First-principles data

* CaF2(111)/SiO2(101) [P4_12_12]: r2SCAN+rVV10 shortest distance across 1.59 Å, interface dipole -2.44 eV